## antiferrodistortive strontium titanium trioxide, substitutional Mg impurity at the Ti site paired with an O-site vacancy (Mg_Ti–V_O), charge +1, spin 1/2, on the O site with 4 Sr and 2 Ti at a mean 2.49 Å, about C1 symmetry, nucleus: Sr with 12 O at 2.63 to 2.93 Å, 2.89 Å from the atom with the most spin
DD-PBE0 on HSE06 geometries results
remark: this charge is never the stable one; some of the distortion may be the host's own; the sign means little, as η is near 1
CQ(⁸⁷Sr): 21.2 MHz